According to DFT-PBEsol, orthorhombic AlGaInN$_{4}$Sc [Imma, No. 74] (biaxial ε$_{∥}$ = +1.6%, (010) plane) has a maximum distance from In to its first-shell neighbors of 2.297 angstrom and a (010) out-of-plane strain of -0.808 %.
At the rVV10 level, orthorhombic ClIIn$_{2}$ [Amm2, No. 38] shows a maximum distance from In to its first-shell neighbors of 3.806 angstrom.